Computed values

According to rev-vdW-DF2//r²SCAN+rVV10, the reaction Ru(tmm)(CO)3 → Ru(tmm)(CO)2* + CO* (Ru(tmm)(CO)3 = tricarbonyl(trimethylenemethane)ruthenium) at a full inhibitor layer of butanoic acid (bound by nPrCOOH → C4H7O2* + ½ H2; 5.6 per nm²), less one molecule per cell, on bare (100) face of TiN (1.78 nm² cell) (remark: not checked against measurements; a higher saddle may lie on the way; from a constrained structure, not a true saddle) has an E<sub>TS</sub> relative to the separated reactants of 2.51 eV and a change in transition-state energy on inhibition, inhibited minus uninhibited, most favourable site on each surface of 2.81 eV.
At the RPBE//r²SCAN+rVV10 level, the reaction MeSO3H → O3SMe* + H* (by O-H scission; MeSO3H = methanesulfonic acid) on clean (0001) facet of Ru (1.01 nm² cell) (remark: r2SCAN+rVV10 missed its lab check on barriers) shows an E<sub>TS</sub> relative to the separated reactants of 0.36 eV.
At the rev-vdW-DF2//r²SCAN+rVV10 level, the reaction MoO2Cl2 → MoO2Cl* + Cl* at a full inhibitor layer of butanethiol (bound by BuSH + OH* → C4H9S* + H2O; 5.7 per nm²), less one molecule per cell, on wurtzite CoO(0001) with 5.7 bridging OH per nm² (a model of cobalt's native oxide) (1.40 nm² cell) (remark: not checked against measurements; from a constrained structure, not a true saddle; the top may be a constrained point on the way into the layer; this method nearly closes the oxide's gap) shows an E<sub>TS</sub> relative to the separated reactants of -0.09 eV and a change in transition-state energy on inhibition, inhibited minus uninhibited, most favourable site on each surface of 1.98 eV.
According to r²SCAN+rVV10, the reaction HfCl4 → HfCl3* + Cl* at a full inhibitor layer of butanethiol (bound by BuSH → C4H9S* + ½ H2; 5.0 per nm²), less one molecule per cell, on Mo(110)-(2×1)-O (0.5 ML, threefold hollow sites) (1.82 nm² cell) (remark: not checked against measurements; the inhibitors move aside, over an unknown barrier; the reference layer relaxed to a lower form; the top may be a constrained point on the way into the layer) has an E<sub>TS</sub> relative to the separated reactants of -0.52 eV.
At the RPBE//r²SCAN+rVV10 level, the reaction Ru(tmm)(CO)3 → Ru(tmm)(CO)2* + CO* (Ru(tmm)(CO)3 = tricarbonyl(trimethylenemethane)ruthenium) on W(110)-(2×1)-O (0.5 ML, threefold hollow sites) (1.13 nm² cell) (remark: r2SCAN+rVV10 missed its lab check on barriers; a lower path may exist; the saddle may be that of another motion) shows an E<sub>TS</sub> relative to the separated reactants of 1.57 eV.
According to HSE06-D3(BJ)//r²SCAN+rVV10, the reaction O-H* + HfCl4 → O-HfCl3* + HCl at a full inhibitor layer of (dimethylamino)dimethyl(octyl)silane (bound by SiMe2(nOct)(NMe2) + H* → SiC10H23* + C2H7N; 2.8 per nm²) on a-SiO<sub>2</sub> (4.1 OH/nm²) (1.45 nm² cell) (remark: not checked against measurements; one patch of a glass that a learned potential made; the slab has a lower form) has an E<sub>TS</sub> relative to the separated reactants of 1.60 eV, a reaction barrier from the adsorbed state of 2.38 eV, a change in transition-state energy on inhibition, inhibited minus uninhibited, most favourable site on each surface of 2.33 eV, a reaction energy from the separated reactants to the adsorbed products of 1.48 eV and an overall energy change of reaction from isolated reactants to isolated products of 0.97 eV.
According to r²SCAN+rVV10, the reaction Ru(PhEt)(Et-chd) → Ru(Et-chd)* + PhEt* (Ru(PhEt)(Et-chd) = (1-ethyl-1,4-cyclohexadiene)(ethylbenzene)ruthenium) on clean (0001) facet of Co (1.47 nm² cell) (remark: this method missed its lab check on barriers; from a constrained structure, not a true saddle) has an E<sub>TS</sub> relative to the separated reactants of -2.11 eV.
At the optB88-vdW//r²SCAN+rVV10 level, the reaction HfCl4 → HfCl3* + Cl* at a full inhibitor layer of butyltrihydroxysilane (bound by Si(nBu)(OH)3 → SiC4H11O3* + ½ H2; 5.4 per nm²) on bare Cu(111) (1.48 nm² cell) (remark: not checked against measurements; from a constrained structure, not a true saddle; includes a rearrangement of the surface; the reference layer relaxed to a lower form; the top may be a constrained point on the way into the layer) shows an E<sub>TS</sub> relative to the separated reactants of 1.46 eV and a change in transition-state energy on inhibition, inhibited minus uninhibited, most favourable site on each surface of 2.17 eV.